Calculated properties

We ran r2SCAN+rVV10 on Au2SbTe2 in P-3m1 and found that its ε″ (interband, 3 eV) is 10 and its ε″ (interband, 5 eV) is 6.9. When tetragonal SrNiPdGe2 in I-4m2 is calculated with DFT (r2SCAN), the mean Bader atomic volume of strontium is 18.0 Å^3, the mean Bader atomic volume of nickel is 15.6 Å^3, the mean Bader atomic volume of palladium is 20.3 Å^3 and the mean Bader atomic volume of germanium is 20.3 Å^3. We ran r2SCAN+rVV10 on rhombohedral K4CeY3S8 in R-3m and found that its effective mass of electrons in the (001) plane is 0.65 m₀ and its m_e* along c is 0.81 m₀. We ran DFT (r2SCAN) on hexagonal La7Ni3 in P63mc (remark: metallic, and in good metals electrons carry most of the heat) and found that its κ_el at room temperature from the Wiedemann–Franz relation is 1.9 W/mK, its Pugh's ratio B/G is 7.08, its longitudinal sound velocity is 2.71 km s⁻¹, its transverse wave speed c_T is 0.94 km s⁻¹, its mean sound velocity v_m is 1.06 km s⁻¹, its Θ_D is 104 K and its glass limit of κ_lat is 0.27 W/mK. We ran DFT (r2SCAN) on cubic ScCu6Al in Pm-3 and found that its ε″ (interband, 0.5 eV) is 17, its ε″ (interband, 0.75 eV) is 12, its ε″ (interband, 1 eV) is 20, its ε″ (interband, 1.25 eV) is 32, its ε″ (interband, 1.5 eV) is 34 and its ε″ (interband, 2 eV) is 27. We ran DFT (r2SCAN) on SrMgAl in C2/m and found that its E_f is -0.17 eV/atom. We ran r2SCAN+rVV10 shifted to the HSE06 gap on orthorhombic RbGaGeSe3 in Cmcm and found that its calculated E_onset − E_g is 0.39 eV, its photon energy at which the direct absorption coefficient reaches 10 μm⁻¹ is 1.48 eV, its α at 589 nm (direct transitions only) is 11 per μm and its ideal solar cell efficiency for a 0.5 μm thick absorber with direct absorption only is 21.3 %. We ran DFT (r2SCAN) on monoclinic BaInF5 in C2/c and found that its E_f is -3.38 eV/atom. We ran r2SCAN+U+rVV10 on tetragonal K2WBr2Cl4 in I4/m and found that its calculated smallest direct gap is 1.75 eV and its bandgap calculated with spin–orbit coupling (SOC) is 1.63 eV. We ran DFT (r2SCAN) on tetragonal Mg2Pd9Zn in P4/mmm and found that its maximum ρλ over the transport axes is 9.95 ×10⁻¹⁶ Ω m². We ran DFT (r2SCAN) on tetragonal MgHfAgIn in P4mm and found that its bandgap calculated with spin–orbit coupling (SOC) is 0.00 eV. We ran DFT (r2SCAN) on hexagonal TiTa4S8 in P63/mmc and found that its ω_p is 1.36 eV, its root-mean-square Fermi velocity is 1.94 ×10⁵ m/s, its resistivity–mean free path product (ρλ) is 58.6 ×10⁻¹⁶ Ω m², its lowest plasma frequency ω_p is 1.13 eV, its highest plasma frequency ω_p in any direction is 1.46 eV and its ρ_0λ along the best axis is 48.6 ×10⁻¹⁶ Ω m². We ran r2SCAN+rVV10 on AgBiO2 in P21/m and found that its G is 15.7 GPa, its elastic modulus (E) is 42.4 GPa, its Poisson ratio (ν) is 0.35, its density ρ is 8.64 g/cm3, its modulus of hydrostatic compression is 42.0 GPa and its universal anisotropy is 2.2. When cubic Cs2NaInI6 in Fm-3m is calculated with hybrid DFT (HSE06), the calculated smallest direct gap is 1.59 eV, the bandgap calculated with spin–orbit coupling (SOC) is 1.36 eV and the calculated smallest same-k valence-to-conduction gap with SOC is 1.36 eV. When orthorhombic Sr2PtSi3 in Fmmm is calculated with DFT (r2SCAN), the unscreened intraband plasma energy is 3.11 eV, the minimum unscreened plasma energy over polarizations is 1.75 eV, the ħω of the lowest plasmon is 13.34 eV, the solar-weighted absorptance of an optically thick sample is 57 %, the fraction of daylight transmitted by a 10-nm-thick film is 45 % and the hyperbolic spectral bandwidth Δ(ħω) is 0.13 eV. When tetragonal HfNb2Mo in P4/mmm is calculated with DFT (r2SCAN), the ω_p is 6.12 eV, the root-mean-square Fermi velocity is 4.65 ×10⁵ m/s, the resistivity–mean free path product (ρλ) is 6.69 ×10⁻¹⁶ Ω m², the lowest plasma frequency ω_p is 5.26 eV, the highest plasma frequency ω_p in any direction is 6.51 eV and the ρ_0λ along the best axis is 5.86 ×10⁻¹⁶ Ω m².